Simulation summary

a-InGaZnO4, Ga atom (neighbours O at 1.83, 1.85 and 1.90 Å; H at 1.58 Å; nearest metal Ga at 3.09 Å; 1.58 Å from the defect) at an O vacancy holding one H (charge +1; as H on metal; the missing O was bonded to 1 In and 3 Ga; nearest metals Ga at 2.0 Å, Ga at 2.3 Å, Ga at 2.4 Å, In at 2.5 Å and Ga at 3.7 Å) by HSE06 on r2SCAN geometries (remark: such values missed their lab check; a learned potential made the glass; the sign means little, as η is near 1) => ⁷¹Ga C_Q -15.0 MHz, quadrupolar asymmetry 0.95
gaseous InCl3(NH3)⁺, doublet, cation of: amminetrichloroindium by ωB97X-D3(BJ) => shortest In–Cl bond length (central atom to ligand) 2.246 angstrom, longest In–Cl distance from the central atom to a ligand 2.399 angstrom, indium–nitrogen distance 2.219 angstrom, smallest ∠(Cl–In–Cl) 68 degrees, largest chlorine–indium–chlorine bond angle 133 degrees, smallest chlorine–indium–nitrogen angle 102 degrees
gaseous InCl3(NHMe2), name: trichloro(dimethylamine)indium by ωB97X-D3(BJ) => Hirshfeld partial charge on indium 0.53 e, partial charge per Cl atom (Hirshfeld) -0.28 e, Hirshfeld charge on the dimethylamine ligand 0.31 e
Si(100)-(2×1), with one H on each dimer atom, Cl atom (in Cl2P; bonded to P; one of 2 alike) of reacted PCl3 (split into Cl2P (on Si) and Cl (on Si)), coverage 0.85 per nm² by r2SCAN ΔSCF on r2SCAN+rVV10 geometries (remark: its lab check passed, but had no case like this; other products may be lower) => Cl 2p3/2 XPS peak position on a binding-energy scale zeroed at the adsorbate-free surface's vacuum level and calibrated with one measured line 204.16 eV
dissociation of adsorbed CF2 into adsorbed CF and F on Ir(211) by optB88-vdW//rev-vdW-DF2 (remark: the same calculation in rev-vdW-DF2 missed its lab check) => E_TS − E_IS, with the adsorbed reactant as initial state 0.66 eV
zinc-blende boron monophosphide [No. 216], substitutional tantalum impurity at the boron site (Ta_B), neutral, 2 unpaired electrons, 1e20 defects/cm³ by PBEsol (partly with r2SCAN force constants) + T-matrix and Boltzmann transport (remark: the same calculation in r2SCAN missed its lab check; leaves out scattering by the defect's spin or reorientation; from a small supercell, whose images affect the defect strongly) => lattice thermal conductivity κ_L at 200 K 134 W/(m K), lattice thermal conductivity κ_L at 400 K 86.9 W/(m K), lattice thermal conductivity κ_L at 600 K 68.7 W/(m K)
anatase TiO2 with 1 Sc for Ti and 1 V for Ti in 8 formula units, lowest arrangement found, stress-free, space group P-42m, the ideal anatase cell's axes a ≤ b by DFT (PBEsol) (remark: not checked against measurements) => unit-cell dimension a 3.765 angstrom, b-axis lattice constant 3.765 angstrom, unit-cell edge length c 9.686 angstrom, V_f.u. 34.33 Å^3
amorphous oxide with a metal composition of In:Ga:Zn = 2:3:1, In atom (with a share of the trapped electrons; neighbours O at 2.14, 2.16, 2.17 and 2.28 Å; nearest metal In at 2.95 Å; 1.53 Å from the defect) at an O vacancy holding one H (charge -1; as H on metal; the missing O was bonded to 2 In, 1 Ga and 1 Zn; nearest metals In at 1.5 Å, In at 1.8 Å, In at 2.6 Å, In at 2.8 Å and Ga at 3.4 Å) by r2SCAN meta-GGA (remark: not checked against measurements; a learned potential made the glass; metals trap two of the electrons, and in HSE06 such forms are almost never as stable as charge +1; without the cell's charged background, about 0.2 eV higher per unit of positive charge; with the core hole its sign may differ) => initial-state In 1s core-level binding energy shift relative to the In average in the defect-free film 0.23 eV, initial-state In 1s core-level binding energy shift relative to the same atom in the defect-free structure 0.62 eV